First-principles data

BN in Fmm2 (shear strain of +4.5% between the [100] and [010] directions) was studied in r2SCAN+rVV10, where its energy difference ΔE with respect to the unstrained lattice equals 0.673 meV per atom and its stress in shear equals 0.540 GPa.